Computed values

crystal & space group & system & functional & remark & ω_max(Γ) [cm⁻¹] \\
\hline
cubic ScCo2In & Fm-3m & - & DFT (r2SCAN) & without LO-TO splitting & 266 \\
AgCuAl & P-3m1 & - & hybrid DFT (HSE06) & without LO-TO splitting & 270 \\
cubic TiNbMoCu & F-43m & biaxially strained by -1% in the (001) plane & hybrid DFT (HSE06) & without LO-TO splitting & 242 \\
PtAlO4 & Cmmm & - & SevenNet-l3i5 (machine-learned potential) & without LO-TO splitting & 714 \\
CoNi2 & I4/mmm & -0.5% biaxial strain in the (001) plane & EAM (force field) & without LO-TO splitting & 264 \\
monoclinic YBS3 & C2/m & biaxially strained by +2.25% in the (001) plane & PET-OMAD-S (machine-learned potential) & without LO-TO splitting & 674 \\
trigonal Fe2CoIr6 & P-31m & biaxially strained by +3% in the (0001) plane & DFT (PBEsol) & without LO-TO splitting & 285 \\
tetragonal CuGaSnSe4 & I-4 & - & DFT (r2SCAN) & without LO-TO splitting & 241 \\
Nb2Pt3 & I4/mmm & on the lattice of Hf2Pt3 & PET-OMat-S (machine-learned potential) & without LO-TO splitting & 192 \\
tetragonal Sr2CdO3 & I4/mmm & P = 4 GPa & DFT (PBEsol) & without LO-TO splitting & 498 \\
orthorhombic Ca2PF & Pmmn & biaxially strained by +2% in the (001) plane & DFT (r2SCAN) & without LO-TO splitting & 331 \\
TiMoCAs & P-6m2 & - & DFT (PBEsol) & without LO-TO splitting & 641 \\
trigonal InSnSb & P3m1 & in the AuSnSb lattice & DFT (PBEsol) & without LO-TO splitting & 149 \\
tetragonal Sr2AlBiO6 & I4/m & - & SevenNet-0 (machine-learned potential) & without LO-TO splitting & 630 \\
monoclinic C2I4S2 & P21/c & - & HSE06+D3(BJ) & without LO-TO splitting & 813 \\
rhombohedral CdGaAsSe & R3m & - & PET-OMat-S (machine-learned potential) & without LO-TO splitting & 231 \\